Within HSE06+SOC, hole-type charge carriers in La3(BO3)S3 (P-1) is found to have a thermoelectric power at 600 K and a carrier density of 1e+18 cm⁻³ of 625 μV/K, a thermoelectric power at 600 K and a carrier density of 1e+19 cm⁻³ of 428 μV/K, a thermoelectric power at 600 K and a carrier density of 1e+20 cm⁻³ of 238 μV/K and a thermoelectric power at 600 K and a carrier density of 1e+21 cm⁻³ of 88 μV/K.
Within HSE06+SOC, hole-type charge carriers in InGeTaO6 (P-31c) is found to have a thermoelectric power at 600 K and a carrier density of 1e+18 cm⁻³ of 828 μV/K, a thermoelectric power at 600 K and a carrier density of 1e+19 cm⁻³ of 630 μV/K, a thermoelectric power at 600 K and a carrier density of 1e+20 cm⁻³ of 431 μV/K and a thermoelectric power at 600 K and a carrier density of 1e+21 cm⁻³ of 236 μV/K.